## bare amorphous InGaZnO4, surface Ga atom (bonded to 3 O, and to C of the adsorbate; 1.5 Å below the adsorbate-free surface's top heavy atom) beside reacted GaMe3 (split into C2H6Ga (on O) and CH3 (on Ga)), coverage 0.86 per nm²
r2SCAN+rVV10 results
remark: one small patch, and a learned potential made the glass; other products may be lower
shortest Ga–O bond length: 1.84 angstrom
max. Ga-O bond distance: 1.92 angstrom
Ga–C bond length to the adsorbate: 1.96 angstrom

## hydroxylated (010) surface of β-Ga$_2$O$_3$ with OH densities of 5.8 nm⁻² (terminal) and 5.8 nm⁻² (bridging), surface Ga atom (bonded to 4 O, and to N of the adsorbate; 1.8 Å below the adsorbate-free surface's top heavy atom) beside the adsorbed product of the step OH* + aniline → NHPh* + H2O, adsorbate coverage of 0.73 per nm²
r2SCAN+rVV10 results
remark: the product may have lower forms
shortest Ga–O bond length: 1.90 angstrom
max. Ga-O bond distance: 2.07 angstrom
Ga–N bond length to the adsorbate: 1.88 angstrom